Relaxed structures from a DFT study of SiH2Cl2 adsorbed on Si-terminated TaSi2(10-12) precovered with 7.9 CH3 per nm²

They can include metastable forms and reference structures, such as a clean host or a free molecule. Learned potentials proposed many of the starting structures, and made any amorphous part.

A slab (C12Cl2H38Si61Ta27), relaxed in rev-vdW-DF2 with the first 45 atoms held:
140
Lattice="14.3049 0 0 -4.6427 10.6756 0 0 0 27.5" pbc="T T F"
Si 10.787 1.638 6
Si 6.519 2.264 6.038
Si -0.298 5.197 6
Si 9.74 5.822 6.038
Si 2.923 8.755 6
Si -1.344 9.381 6.038
Si 13.721 0.529 6.488
Si 2.636 4.087 6.488
Si 5.857 7.646 6.488
Ta 8.317 0.564 6.88
Si 4.068 1.101 6.86
Ta 11.538 4.123 6.88
Si 7.289 4.66 6.86
Ta 0.454 7.681 6.88
Si 10.509 8.218 6.86
Ta 0.257 3.004 7.31
Ta 3.478 6.563 7.31
Ta 6.698 10.121 7.31
Ta 1.67 0.107 7.74
Ta 4.891 3.665 7.74
Ta 8.112 7.224 7.74
Si 9.069 3.049 7.759
Si -2.015 6.607 7.759
Si 1.205 10.166 7.759
Si 12.182 1.921 8.132
Si 1.098 5.48 8.132
Si 4.319 9.038 8.132
Si 6.761 2.045 8.581
Si 2.493 2.671 8.62
Si 9.981 5.604 8.581
Si 5.714 6.229 8.62
Si -1.103 9.162 8.581
Si 8.935 9.788 8.62
Si 9.695 0.936 9.069
Si -1.389 4.494 9.069
Si 1.831 8.053 9.069
Si 0.042 1.508 9.442
Si 3.263 5.067 9.442
Si 6.483 8.625 9.442
Ta 4.291 0.971 9.461
Ta 7.512 4.53 9.461
Ta 10.733 8.088 9.461
Ta 10.536 3.411 9.891
Ta -0.548 6.97 9.891
Ta 2.672 10.528 9.891
Ta 11.951 0.511 10.254
Si 5.073 3.467 10.324
Ta 0.861 4.072 10.289
Si 8.243 7.014 10.329
Si -2.802 10.566 10.312
Ta 4.102 7.655 10.391
Si 8.165 2.31 10.709
Si 11.384 5.862 10.684
Si 0.281 9.45 10.673
Si 4.932 10.25 11.104
Si 2.694 2.442 11.205
Si 12.762 3.073 11.25
Si 1.72 6.667 11.169
Si 9.159 9.588 11.226
Si 5.841 6.072 11.488
Si -2.202 8.489 11.743
Si 5.67 1.368 11.801
Si 8.809 4.942 11.82
Ta 6.758 8.62 11.943
Ta 0.271 1.386 11.952
Ta 3.417 4.919 11.966
Si 2.415 8.998 12.045
Si 10.397 1.932 12.113
Si -0.728 5.452 12.131
Ta 3.328 0.226 12.393
Ta 9.76 7.37 12.377
Ta 6.463 3.776 12.532
Si 12.239 0.464 12.814
Ta 8.003 0.768 12.827
Ta 11.103 4.448 12.822
Ta 0.06 7.955 12.772
Si 1.069 3.861 12.872
Si 4.092 2.761 13.165
Si 4.47 8.517 13.206
Si -3.664 9.911 13.176
Si 7.413 6.514 13.358
Si 8.814 3.131 13.542
Si -2.242 6.756 13.531
Si 1.005 10.232 13.55
Si 1.632 6.029 13.762
Si 5.629 10.542 13.947
H 11.78 2.877 14.191
Si -0.2 2.197 14.295
H 3.037 0.725 14.518
H 9.505 7.937 14.516
C 3.44 1.782 14.667
H -1.482 4.341 14.685
C 9.84 9.011 14.668
C 12.625 3.262 14.825
H 7.614 0.845 14.898
C 6.153 3.784 14.855
H 10.416 4.743 14.929
H 4.179 6.66 14.876
C 4.042 7.751 14.906
H -0.255 7.991 14.862
H 8.913 9.539 14.94
C 6.677 0.191 15.043
C -1.295 7.524 15.016
H 2.577 2.328 15.069
C 9.606 3.966 15.078
H 5.282 4.401 15.135
H 5.959 2.776 15.249
H 3 7.96 15.185
C 7.2 6.705 15.26
H 6.997 4.163 15.444
H 4.202 1.68 15.451
H 7.191 7.787 15.456
H -1.861 8.334 15.494
H -3.794 8.962 15.537
H 8.822 4.539 15.588
C 1.627 5.575 15.649
H 2.394 10.002 15.619
H 6.071 0.833 15.697
H 6.276 6.269 15.653
H 4.71 8.159 15.679
H 10.016 3.212 15.762
H 8.047 6.276 15.816
H -1.077 6.734 15.751
C 5.994 10.558 15.829
H 12.305 3.127 15.87
H 2.436 4.858 15.866
H 0.67 5.109 15.932
H 1.184 0.817 15.962
C 0.375 1.556 15.994
H 10.943 0.903 16.112
H 6.805 9.872 16.117
H 1.773 6.465 16.28
H 10.439 6.576 16.369
H 5.098 10.304 16.416
H 13.801 1.083 16.466
H 0.679 2.393 16.644
Si 10.663 6.53 17.831
Cl -2.081 5.235 18.193
Cl -3.138 8.425 18.458
H 9.482 6.072 18.6

A slab (C12Cl2H38Si61Ta27), relaxed in rev-vdW-DF2 with the first 45 atoms held:
140
Lattice="14.3049 0 0 -4.6427 10.6756 0 0 0 27.5" pbc="T T F"
Si 10.787 1.638 6
Si 6.519 2.264 6.038
Si -0.298 5.197 6
Si 9.74 5.822 6.038
Si 2.923 8.755 6
Si -1.344 9.381 6.038
Si 13.721 0.529 6.488
Si 2.636 4.087 6.488
Si 5.857 7.646 6.488
Ta 8.317 0.564 6.88
Si 4.068 1.101 6.86
Ta 11.538 4.123 6.88
Si 7.289 4.66 6.86
Ta 0.454 7.681 6.88
Si 10.509 8.218 6.86
Ta 0.257 3.004 7.31
Ta 3.478 6.563 7.31
Ta 6.698 10.121 7.31
Ta 1.67 0.107 7.74
Ta 4.891 3.665 7.74
Ta 8.112 7.224 7.74
Si 9.069 3.049 7.759
Si -2.015 6.607 7.759
Si 1.205 10.166 7.759
Si 12.182 1.921 8.132
Si 1.098 5.48 8.132
Si 4.319 9.038 8.132
Si 6.761 2.045 8.581
Si 2.493 2.671 8.62
Si 9.981 5.604 8.581
Si 5.714 6.229 8.62
Si -1.103 9.162 8.581
Si 8.935 9.788 8.62
Si 9.695 0.936 9.069
Si -1.389 4.494 9.069
Si 1.831 8.053 9.069
Si 0.042 1.508 9.442
Si 3.263 5.067 9.442
Si 6.483 8.625 9.442
Ta 4.291 0.971 9.461
Ta 7.512 4.53 9.461
Ta 10.733 8.088 9.461
Ta 10.536 3.411 9.891
Ta -0.548 6.97 9.891
Ta 2.672 10.528 9.891
Ta 11.951 0.511 10.254
Si 5.074 3.466 10.324
Ta 0.861 4.072 10.289
Si 8.244 7.014 10.329
Si -2.802 10.566 10.312
Ta 4.102 7.655 10.392
Si 8.165 2.31 10.708
Si 11.384 5.862 10.684
Si 0.281 9.45 10.673
Si 4.932 10.249 11.104
Si 2.694 2.441 11.205
Si 12.763 3.073 11.249
Si 1.72 6.667 11.168
Si 9.16 9.588 11.227
Si 5.842 6.072 11.488
Si -2.202 8.489 11.743
Si 5.67 1.368 11.801
Si 8.809 4.942 11.82
Ta 6.758 8.62 11.943
Ta 0.272 1.385 11.953
Ta 3.418 4.919 11.966
Si 2.415 8.998 12.045
Si 10.397 1.932 12.113
Si -0.729 5.45 12.132
Ta 3.329 0.226 12.393
Ta 9.76 7.37 12.377
Ta 6.463 3.776 12.533
Si 12.239 0.464 12.814
Ta 8.004 0.767 12.827
Ta 11.103 4.447 12.821
Ta 0.06 7.955 12.772
Si 1.069 3.861 12.873
Si 4.093 2.761 13.164
Si 4.471 8.515 13.206
Si -3.663 9.91 13.178
Si 7.414 6.514 13.359
Si 8.814 3.131 13.541
Si -2.241 6.754 13.53
Si 1.005 10.232 13.55
Si 1.632 6.029 13.761
Si 5.629 10.54 13.946
H 11.793 2.892 14.176
Si -0.195 2.193 14.298
H 3.037 0.725 14.519
H 9.507 7.934 14.516
C 3.442 1.782 14.668
H -1.468 4.338 14.724
C 9.843 9.007 14.67
C 12.631 3.259 14.832
H 7.615 0.844 14.898
C 6.154 3.784 14.855
H 10.419 4.738 14.928
H 4.182 6.656 14.874
C 4.046 7.748 14.905
H -0.255 7.995 14.859
H 8.916 9.535 14.944
C 6.678 0.189 15.043
C -1.291 7.521 15.015
H 2.581 2.329 15.071
C 9.607 3.963 15.077
H 5.283 4.401 15.135
H 5.96 2.776 15.249
H 3.004 7.957 15.187
C 7.206 6.705 15.262
H 6.998 4.163 15.444
H 4.205 1.679 15.45
H 7.193 7.787 15.458
H -1.859 8.326 15.499
H -3.791 8.956 15.54
H 8.826 4.537 15.59
C 1.633 5.575 15.648
H 2.395 10 15.618
H 6.074 0.832 15.697
H 6.284 6.266 15.659
H -1.066 6.729 15.746
H 4.715 8.155 15.677
H 10.017 3.207 15.76
H 8.056 6.28 15.817
C 5.994 10.554 15.828
H 12.294 3.094 15.867
H 2.451 4.868 15.865
H 0.682 5.099 15.932
H 1.191 0.813 15.962
C 0.382 1.551 15.995
H 10.939 0.9 16.113
H 6.808 9.871 16.115
H 1.769 6.467 16.279
H 10.486 6.534 16.389
H 5.098 10.296 16.414
H 13.808 1.078 16.469
H 0.686 2.388 16.645
Si 10.721 6.477 17.849
Cl -1.975 5.235 18.189
Cl -3.145 8.381 18.497
H 9.564 5.967 18.62

A slab (C12Cl2H38Si61Ta27), relaxed in rev-vdW-DF2 with the first 45 atoms held:
140
Lattice="14.3049 0 0 -4.6427 10.6756 0 0 0 27.5" pbc="T T F"
Si 10.787 1.638 6
Si 6.519 2.264 6.038
Si -0.298 5.197 6
Si 9.74 5.822 6.038
Si 2.923 8.755 6
Si -1.344 9.381 6.038
Si 13.721 0.529 6.488
Si 2.636 4.087 6.488
Si 5.857 7.646 6.488
Ta 8.317 0.564 6.88
Si 4.068 1.101 6.86
Ta 11.538 4.123 6.88
Si 7.289 4.66 6.86
Ta 0.454 7.681 6.88
Si 10.509 8.218 6.86
Ta 0.257 3.004 7.31
Ta 3.478 6.563 7.31
Ta 6.698 10.121 7.31
Ta 1.67 0.107 7.74
Ta 4.891 3.665 7.74
Ta 8.112 7.224 7.74
Si 9.069 3.049 7.759
Si -2.015 6.607 7.759
Si 1.205 10.166 7.759
Si 12.182 1.921 8.132
Si 1.098 5.48 8.132
Si 4.319 9.038 8.132
Si 6.761 2.045 8.581
Si 2.493 2.671 8.62
Si 9.981 5.604 8.581
Si 5.714 6.229 8.62
Si -1.103 9.162 8.581
Si 8.935 9.788 8.62
Si 9.695 0.936 9.069
Si -1.389 4.494 9.069
Si 1.831 8.053 9.069
Si 0.042 1.508 9.442
Si 3.263 5.067 9.442
Si 6.483 8.625 9.442
Ta 4.291 0.971 9.461
Ta 7.512 4.53 9.461
Ta 10.733 8.088 9.461
Ta 10.536 3.411 9.891
Ta -0.548 6.97 9.891
Ta 2.672 10.528 9.891
Ta 11.937 0.524 10.256
Si 5.043 3.436 10.316
Ta 0.862 4.065 10.307
Si 8.278 7.014 10.294
Ta 4.081 7.615 10.313
Si -2.798 10.597 10.316
Si 8.192 2.297 10.653
Si 11.362 5.864 10.713
Si 0.317 9.447 10.662
Si 4.922 10.215 11.118
Si 12.802 3.129 11.245
Si 5.909 6.013 11.245
Si 1.707 6.653 11.216
Si 9.152 9.619 11.243
Si 2.683 2.476 11.265
Si 8.917 4.982 11.741
Si -2.267 8.554 11.734
Si 5.679 1.369 11.79
Ta 6.735 8.549 11.938
Ta 0.266 1.418 11.989
Ta 3.505 4.937 12.021
Si 10.405 1.901 12.123
Si -0.779 5.499 12.089
Si 2.455 9.042 12.175
Ta 6.617 3.795 12.301
Ta 3.361 0.227 12.398
Ta 9.741 7.383 12.365
Ta 0.005 8.022 12.713
Si 12.119 0.266 12.81
Ta 8.005 0.894 12.776
Si 4.445 7.781 12.868
Ta 11.19 4.447 12.984
Si 7.435 6.352 13.166
Si 4.283 2.768 13.326
Si 1.244 5.551 13.403
Si -3.631 10.019 13.386
Si -2.266 6.807 13.491
Si 8.974 3.112 13.602
Si 1.397 3.183 13.593
Si 5.254 9.952 13.748
Si 1.07 10.259 13.73
Si 12.846 2.341 13.81
H -1.713 3.966 14.145
H 3.996 5.457 14.126
C 4.127 6.571 14.281
H 9.371 7.843 14.422
H 3.019 0.858 14.509
H 6.44 4.318 14.488
C 9.657 8.927 14.62
C 7.051 5.251 14.681
C -2.287 10.664 14.73
H 3.266 6.925 14.846
H -0.545 8.343 14.776
H 8.677 9.398 14.798
H 7.88 1.064 14.863
H 5.006 6.643 14.931
C -1.418 7.642 14.964
C 8.461 2.025 15.106
C 4.671 2.645 15.218
H 7.989 4.929 15.155
C 1.246 6.138 15.247
H 1.554 0.47 15.308
H 5.701 2.282 15.325
H 1.279 7.226 15.398
H -1.733 10.002 15.396
C 1.543 3.158 15.519
H 6.472 5.758 15.466
H -2.15 8.278 15.466
C 12.753 1.796 15.638
Si 10.826 5.078 15.599
H 10.204 8.837 15.571
C 5.563 9.587 15.608
C 1.27 10.137 15.645
H 13.083 0.749 15.724
H 9.304 1.695 15.723
H 7.755 2.583 15.734
H 4.619 3.645 15.676
H 0.342 5.738 15.72
H -1.071 6.898 15.68
H 6.284 8.763 15.728
H 4.017 1.977 15.795
H 2.101 5.696 15.77
H 2.078 9.409 15.832
H 1.574 2.142 15.927
H 0.655 3.652 15.938
H 2.425 3.692 15.885
H 10.429 6.49 15.921
H 11.71 1.864 15.988
H 6.204 0.405 16.125
H 4.621 9.309 16.109
H 5.968 10.47 16.125
H 0.362 9.772 16.151
H -0.951 2.417 16.311
Cl -1.743 4.918 16.887
Cl 9.506 4.181 17.053

A slab (C12Cl2H38Si61Ta27), relaxed in rev-vdW-DF2 with the first 45 atoms held:
140
Lattice="14.3049 0 0 -4.6427 10.6756 0 0 0 27.5" pbc="T T F"
Si 10.787 1.638 6
Si 6.519 2.264 6.038
Si -0.298 5.197 6
Si 9.74 5.822 6.038
Si 2.923 8.755 6
Si -1.344 9.381 6.038
Si 13.721 0.529 6.488
Si 2.636 4.087 6.488
Si 5.857 7.646 6.488
Ta 8.317 0.564 6.88
Si 4.068 1.101 6.86
Ta 11.538 4.123 6.88
Si 7.289 4.66 6.86
Ta 0.454 7.681 6.88
Si 10.509 8.218 6.86
Ta 0.257 3.004 7.31
Ta 3.478 6.563 7.31
Ta 6.698 10.121 7.31
Ta 1.67 0.107 7.74
Ta 4.891 3.665 7.74
Ta 8.112 7.224 7.74
Si 9.069 3.049 7.759
Si -2.015 6.607 7.759
Si 1.205 10.166 7.759
Si 12.182 1.921 8.132
Si 1.098 5.48 8.132
Si 4.319 9.038 8.132
Si 6.761 2.045 8.581
Si 2.493 2.671 8.62
Si 9.981 5.604 8.581
Si 5.714 6.229 8.62
Si -1.103 9.162 8.581
Si 8.935 9.788 8.62
Si 9.695 0.936 9.069
Si -1.389 4.494 9.069
Si 1.831 8.053 9.069
Si 0.042 1.508 9.442
Si 3.263 5.067 9.442
Si 6.483 8.625 9.442
Ta 4.291 0.971 9.461
Ta 7.512 4.53 9.461
Ta 10.733 8.088 9.461
Ta 10.536 3.411 9.891
Ta -0.548 6.97 9.891
Ta 2.672 10.528 9.891
Ta 11.96 0.535 10.272
Si 5.08 3.46 10.327
Ta 0.852 4.069 10.263
Si 8.255 6.985 10.332
Si -2.807 10.57 10.301
Ta 4.11 7.647 10.399
Si 8.183 2.324 10.723
Si 11.379 5.856 10.699
Si 0.279 9.448 10.666
Si 12.769 3.09 11.14
Si 4.946 10.253 11.1
Si 2.673 2.447 11.203
Si 1.716 6.666 11.168
Si 9.146 9.585 11.215
Si 5.869 6.03 11.448
Si -2.2 8.506 11.725
Si 5.656 1.36 11.789
Ta 0.256 1.408 11.949
Ta 6.758 8.591 11.944
Ta 3.42 4.924 11.969
Si 8.823 4.919 11.997
Si 2.41 8.993 12.046
Si 10.371 1.961 12.215
Si -0.697 5.44 12.206
Ta 3.31 0.238 12.388
Ta 9.771 7.387 12.362
Ta 6.481 3.741 12.54
Si 12.23 0.444 12.832
Ta 7.987 0.766 12.792
Si 1.051 3.772 12.844
Ta 0.06 7.967 12.759
Ta 11.209 4.448 12.915
Si 4.457 8.322 13.148
Si 4.059 2.753 13.165
Si -3.707 9.911 13.178
Si 7.432 6.5 13.362
Si -2.236 6.811 13.504
Si 0.997 10.24 13.543
Si 13.069 2.749 13.733
Si 1.52 5.976 13.722
Si 8.845 3.087 13.788
Si 5.567 10.377 13.884
H 3.012 0.682 14.508
H 9.556 7.894 14.539
C 3.351 1.763 14.65
C 9.825 8.985 14.676
C 6.023 3.833 14.821
H 4.135 6.441 14.809
C 4.067 7.54 14.848
H -0.264 8.013 14.85
H 7.662 0.746 14.863
H 8.878 9.477 14.944
C 6.671 0.192 15.028
H 2.435 2.258 15.009
H 5.149 4.468 15.047
C -1.34 7.633 14.985
C 11.393 4.646 15.242
H 3.054 7.81 15.179
H 5.801 2.845 15.255
C 7.405 6.548 15.274
H 6.851 4.222 15.415
H -1.879 8.51 15.363
H -0.038 1.493 15.533
H 4.087 1.708 15.464
C -0.802 2.285 15.543
H -3.806 8.978 15.544
H -1.931 4.997 15.595
H 10.64 5.36 15.622
C 1.492 5.546 15.607
H 7.615 7.584 15.575
H 4.796 7.899 15.588
H 2.327 9.999 15.635
H 6.115 0.902 15.655
C 8.891 2.962 15.702
H 8.194 5.906 15.696
H 6.444 6.25 15.708
H 11.223 3.697 15.761
H -1.218 6.891 15.787
C 5.907 10.255 15.766
H 2.282 4.817 15.853
H 0.521 5.103 15.874
H 9.742 2.321 15.972
H 6.557 9.403 16.014
H 11.054 0.495 16.106
H 12.621 1.919 16.09
H 7.973 2.488 16.074
H -0.405 3.15 16.096
H 9.019 3.92 16.222
H 1.641 6.443 16.228
H 4.969 10.155 16.335
H -0.06 9.654 16.948
Cl 1.97 0.01 17.63
Si -0.69 10.372 18.083
Cl 4.91 1.503 18.312
H -0.612 9.629 19.362

A slab (C12Cl2H38Si61Ta27), relaxed in rev-vdW-DF2 with the first 45 atoms held:
140
Lattice="14.3049 0 0 -4.6427 10.6756 0 0 0 27.5" pbc="T T F"
Si 10.787 1.638 6
Si 6.519 2.264 6.038
Si -0.298 5.197 6
Si 9.74 5.822 6.038
Si 2.923 8.755 6
Si -1.344 9.381 6.038
Si 13.721 0.529 6.488
Si 2.636 4.087 6.488
Si 5.857 7.646 6.488
Ta 8.317 0.564 6.88
Si 4.068 1.101 6.86
Ta 11.538 4.123 6.88
Si 7.289 4.66 6.86
Ta 0.454 7.681 6.88
Si 10.509 8.218 6.86
Ta 0.257 3.004 7.31
Ta 3.478 6.563 7.31
Ta 6.698 10.121 7.31
Ta 1.67 0.107 7.74
Ta 4.891 3.665 7.74
Ta 8.112 7.224 7.74
Si 9.069 3.049 7.759
Si -2.015 6.607 7.759
Si 1.205 10.166 7.759
Si 12.182 1.921 8.132
Si 1.098 5.48 8.132
Si 4.319 9.038 8.132
Si 6.761 2.045 8.581
Si 2.493 2.671 8.62
Si 9.981 5.604 8.581
Si 5.714 6.229 8.62
Si -1.103 9.162 8.581
Si 8.935 9.788 8.62
Si 9.695 0.936 9.069
Si -1.389 4.494 9.069
Si 1.831 8.053 9.069
Si 0.042 1.508 9.442
Si 3.263 5.067 9.442
Si 6.483 8.625 9.442
Ta 4.291 0.971 9.461
Ta 7.512 4.53 9.461
Ta 10.733 8.088 9.461
Ta 10.536 3.411 9.891
Ta -0.548 6.97 9.891
Ta 2.672 10.528 9.891
Si 5.058 3.469 10.303
Si 8.291 7.024 10.336
Ta 4.079 7.62 10.282
Si -2.84 10.567 10.343
Ta 11.957 0.492 10.351
Ta 0.86 4.084 10.399
Si 0.341 9.446 10.615
Si 8.195 2.313 10.664
Si 11.387 5.864 10.719
Si 2.745 2.456 11.084
Si 4.93 10.195 11.126
Si 12.779 3.098 11.245
Si 5.897 6.003 11.274
Si 1.655 6.623 11.288
Si 9.266 9.582 11.311
Si 5.669 1.362 11.749
Si 8.87 4.927 11.7
Si -2.301 8.515 11.702
Ta 3.504 4.923 11.925
Ta 6.73 8.521 12.014
Ta 0.321 1.468 12.055
Si -0.763 5.528 12.074
Si 10.391 1.907 12.182
Si 2.447 9.079 12.173
Ta 3.393 0.265 12.331
Ta 6.57 3.739 12.359
Ta 9.623 7.267 12.573
Ta 7.979 0.897 12.749
Ta -0.011 8.098 12.69
Si 4.37 7.678 12.833
Ta 11.136 4.454 12.912
Si 12.215 0.19 13
Si 1.253 3.907 13.077
Si 4.188 2.761 13.202
Si 7.223 6.238 13.316
Si -2.193 6.861 13.522
Si 8.855 3.181 13.62
Si 5.115 9.894 13.732
Si 1.03 10.309 13.746
Si 12.719 2.405 13.796
Si 2.075 1.727 13.996
H 3.581 5.349 13.983
C 3.595 6.485 14.111
H 12.172 3.986 14.34
H 2.559 6.808 14.264
Si 9.003 9.214 14.257
H 9.363 6.894 14.52
H -2.833 9.864 14.525
H 6.298 3.572 14.56
H 0.953 5.846 14.628
C 5.302 3.066 14.743
C 0.787 4.768 14.739
H -0.078 8.148 14.706
H 8.001 0.991 14.83
C -1.08 7.609 14.906
Si 10.177 5.512 15.039
C 8.523 1.979 15.081
H -0.256 4.629 15.052
C 6.573 6.344 15.114
H 4.129 6.565 15.066
H 5.898 7.196 15.183
C -3.721 9.755 15.163
H 5.546 2.15 15.293
H 4.777 3.772 15.405
H 1.444 4.407 15.544
H 6.064 5.442 15.47
H -1.609 8.365 15.492
H 9.431 1.692 15.624
H -0.79 6.779 15.558
C 4.854 9.629 15.635
C 12.799 2.141 15.694
C 1.079 10.268 15.679
H -3.88 10.672 15.743
H 7.81 2.446 15.769
H 7.408 6.537 15.787
H 7.005 8.722 15.814
H 3.8 9.86 15.846
C 2.189 1.973 15.889
H -3.563 8.94 15.89
C 8.04 9.034 15.9
H 13.319 1.214 15.96
H 5.042 8.611 15.998
H 1.571 9.339 16.009
H 6.26 0.431 16.144
H 11.767 2.092 16.08
H 2.804 2.853 16.127
H 0.051 10.26 16.073
H -1.014 2.988 16.197
H 5.478 10.313 16.227
H 2.681 1.092 16.328
H 1.209 2.102 16.367
H 8.066 9.993 16.439
Cl 8.788 4.666 16.467
H 8.576 8.298 16.523
Cl 11.197 6.416 16.698

A slab (C12H36Si60Ta27), relaxed in rev-vdW-DF2 with the first 45 atoms held:
135
Lattice="14.3049 0 0 -4.6427 10.6756 0 0 0 27.5" pbc="T T F"
Si 10.787 1.638 6
Si 6.519 2.264 6.038
Si -0.298 5.197 6
Si 9.74 5.822 6.038
Si 2.923 8.755 6
Si -1.344 9.381 6.038
Si 13.721 0.529 6.488
Si 2.636 4.087 6.488
Si 5.857 7.646 6.488
Ta 8.317 0.564 6.88
Si 4.068 1.101 6.86
Ta 11.538 4.123 6.88
Si 7.289 4.66 6.86
Ta 0.454 7.681 6.88
Si 10.509 8.218 6.86
Ta 0.257 3.004 7.31
Ta 3.478 6.563 7.31
Ta 6.698 10.121 7.31
Ta 1.67 0.107 7.74
Ta 4.891 3.665 7.74
Ta 8.112 7.224 7.74
Si 9.069 3.049 7.759
Si -2.015 6.607 7.759
Si 1.205 10.166 7.759
Si 12.182 1.921 8.132
Si 1.098 5.48 8.132
Si 4.319 9.038 8.132
Si 6.761 2.045 8.581
Si 2.493 2.671 8.62
Si 9.981 5.604 8.581
Si 5.714 6.229 8.62
Si -1.103 9.162 8.581
Si 8.935 9.788 8.62
Si 9.695 0.936 9.069
Si -1.389 4.494 9.069
Si 1.831 8.053 9.069
Si 0.042 1.508 9.442
Si 3.263 5.067 9.442
Si 6.483 8.625 9.442
Ta 4.291 0.971 9.461
Ta 7.512 4.53 9.461
Ta 10.733 8.088 9.461
Ta 10.536 3.411 9.891
Ta -0.548 6.97 9.891
Ta 2.672 10.528 9.891
Ta 11.951 0.51 10.253
Si 5.074 3.467 10.323
Ta 0.861 4.072 10.29
Si 8.243 7.014 10.327
Si -2.801 10.567 10.313
Ta 4.102 7.656 10.391
Si 8.166 2.31 10.71
Si 11.384 5.86 10.683
Si 0.281 9.449 10.675
Si 4.931 10.253 11.106
Si 2.693 2.442 11.206
Si 1.72 6.667 11.168
Si 9.16 9.588 11.226
Si 12.761 3.072 11.254
Si 5.84 6.072 11.49
Si -2.201 8.491 11.744
Si 5.67 1.368 11.802
Si 8.806 4.943 11.818
Ta 6.757 8.62 11.941
Ta 0.271 1.385 11.953
Ta 3.417 4.919 11.966
Si 2.417 8.999 12.047
Si 10.399 1.936 12.119
Si -0.726 5.455 12.12
Ta 3.328 0.225 12.395
Ta 9.76 7.37 12.372
Ta 6.464 3.777 12.533
Si 12.241 0.466 12.81
Ta 8.004 0.77 12.83
Ta 11.103 4.45 12.82
Ta 0.062 7.952 12.776
Si 1.071 3.871 12.879
Si 4.093 2.762 13.164
Si 4.473 8.519 13.209
Si -3.665 9.907 13.181
Si 7.413 6.515 13.357
Si 8.818 3.138 13.547
Si -2.243 6.753 13.525
Si 1.005 10.232 13.553
Si 1.658 6.044 13.762
Si 5.632 10.547 13.947
Si -0.192 2.217 14.29
H -1.638 4.269 14.359
H 3.036 0.728 14.519
H 11.714 2.683 14.523
H 9.507 7.922 14.513
C 3.441 1.784 14.667
C 9.845 8.994 14.672
C 12.613 3.248 14.828
H 7.614 0.848 14.9
C 6.155 3.784 14.854
H 10.419 4.781 14.914
H 4.199 6.671 14.891
C 4.055 7.761 14.915
H -0.265 7.96 14.879
C 6.678 0.193 15.045
C -1.305 7.497 15.027
H 8.92 9.52 14.952
H 2.58 2.332 15.07
C 9.604 4.009 15.069
H 5.288 4.408 15.132
H 5.952 2.778 15.248
H 3.013 7.967 15.197
C 7.209 6.719 15.259
H 7.001 4.156 15.444
H 7.135 7.802 15.435
H 4.203 1.681 15.45
H -1.873 8.3 15.515
H -3.788 8.931 15.54
H 8.822 4.602 15.556
C 1.655 5.581 15.647
H 2.395 10.005 15.621
H 6.072 0.835 15.698
H 6.317 6.236 15.673
H -1.099 6.693 15.75
H 4.724 8.178 15.682
H 10.003 3.275 15.781
H 8.088 6.359 15.813
C 5.999 10.564 15.83
H 1.176 0.814 15.949
H 12.538 3.449 15.909
H 2.463 4.862 15.862
H 0.697 5.114 15.925
C 0.382 1.569 15.987
H 10.95 0.909 16.113
H 6.808 9.876 16.118
H 1.802 6.468 16.282
H 5.102 10.313 16.417
H 13.8 1.114 16.464
H 0.708 2.398 16.636
